HSE06 ΔSCF on r²SCAN+rVV10 geometries gives an N atom (bonded to 2 C and Si, and to Ga of the surface) of intact adsorbed SiMe3(NMe2) on bare GaN(101̄0) surface (adsorption density 1.01 nm⁻²) (remark: its lab check passed, but had no case like this; at best metastable, as a reacted form is lower) a BE(N 1s) relative to E_vac of the surface prior to adsorption (single-line experimental calibration) of 404.79 eV and a N 1s binding energy shift relative to the substrate peak of 3.00 eV.
r²SCAN on HSE06 geometries predicts that Au on Si's site next to Ga on Si's site in diamond cubic Si in Fd-3m (charge 0, spin 1, about C3v symmetry, nucleus: Au with 3 Si at 2.42 Å and 1 Ga at 2.66 Å, part of the defect and with the most spin) (remark: the ground state is unsure) has a spin density integrated over the atom's Voronoi cell of 0.314 electrons.